DFT results

crystal & system & method & remark & result \\
\hline
Ge-terminated Si(001)-2×1, otherwise clean & reaction SiHCl* → SiCl* + H* (decomposition of an adsorbed fragment; the group's H moves to a surface Ge atom that is two bonds from its site) bridging the two atoms of one dimer (Ge and Ge), 2.36 nm² surface cell & transition-state theory on HSE06-D3(BJ)//r²SCAN+rVV10 & r2SCAN+rVV10 missed its lab check on barriers & log10 of the rate constant of crossing the barrier in s⁻¹ (400 °C) 4.2; log10 of the rate constant of crossing the barrier in s⁻¹ (600 °C) 6.3; log10 of the rate constant of crossing the barrier in s⁻¹ (800 °C) 7.6; log10 of the rate constant of crossing the barrier in s⁻¹ (1000 °C) 8.4 \\
amorphous Si3N4 surface with 4.3 F/nm² and 4.3 NH/nm² & etch step (*N)3SiF + Cl(g) → (*N)2SiClF + *N• (Cl• breaking the Si-N back bond, from the Si side), site Si initially bonded to F (1.58 Å), N (1.73 Å), N (1.77 Å) and N (1.80 Å), breaking the 1.80 Å bond, 1.16 nm² cell & transition-state theory on HSE06-D3(BJ)//r²SCAN+rVV10 & this method missed its lab check on barriers; a barrierless path may exist; a lower path may exist; for an etchant aimed at that atom, though a free one may go elsewhere; its edge-sharing tetrahedra may be unusually reactive; one patch of a glass that a learned potential made; one site of one small amorphous model; semilocal DFT tends to lower or remove radicals' barriers; the surface is metastable, as it has a lower form & log10 of the rate constant of crossing the barrier in s⁻¹ (from the adsorbed state, 25 °C) 2.6; log10 of the rate constant of crossing the barrier in s⁻¹ (from the adsorbed state, 250 °C) 7.1; log10 of the rate constant of crossing the barrier in s⁻¹ (from the adsorbed state, 600 °C) 9.5 \\
(101)-oriented alpha-cristobalite SiO2 with a silanol number of 4.9 OH/nm2 (all single silanols) & reaction O-SiH(NMe2)2* + NH3 → O-Si(NH2)(NMe2)2* + H2 (co-reactant's ligand exchange; following O-H* + SiH(NMe2)3 → O-SiH(NMe2)2* + HNMe2; the grafted Si is bonded to one O of the surface), 1.63 nm² surface cell & transition-state theory on rev-vdW-DF2//r²SCAN+rVV10 & r2SCAN+rVV10 missed its lab check on barriers; a higher saddle may lie on the way & log10 of the rate constant of crossing the barrier in s⁻¹ (from the adsorbed state, 300 °C) -1.9; log10 of the rate constant of crossing the barrier in s⁻¹ (from the adsorbed state, 400 °C) 0.0 \\
unpassivated Ge(111)-2×2 surface with germanium adatoms & reaction InCl3(g) → InCl2* + Cl* (dissociative adsorption; InCl2 goes to the Ge rest atom and Cl to the Ge adatom) at an adatom and the nearest rest atom (bare Ge and bare Ge), surface cell area 1.66 nm² & transition-state theory on rev-vdW-DF2//r²SCAN+rVV10 & r2SCAN+rVV10 missed its lab check on barriers; the saddle may be that of another motion & log10 of the rate constant of crossing the barrier in s⁻¹ (from the adsorbed state, 300 °C) 9.1; log10 of the rate constant of crossing the barrier in s⁻¹ (from the adsorbed state, 400 °C) 9.5; log10 of the rate constant of crossing the barrier in s⁻¹ (from the adsorbed state, 500 °C) 9.9 \\